First-principles data

Q: What does phonons alone in r2SCAN, at 300 K give for Nb1 P1 S1 (space group Immm)?
A: The electronic mean free path ℓ at T = 300 K calculated with r²SCAN is 3.2 nm.

Task: estimate the GGA-PBEsol result for Fe3 Si1 U2 (space group P6₃/mmc).
Answer: ΔEf -0.41 eV per atom

Task: estimate the r2SCAN+rVV10 result for the (110) surface of ordered LaTe₀.₇₅S₀.₂₅ (space group Pm-3m).
Answer: work function Φ 2.93 eV

Q: What does r²SCAN give for the (110) surface of Be1 Te4 Zn3 (space group P-43m)?
A: The surface energy γ is 0.33 J/m^2.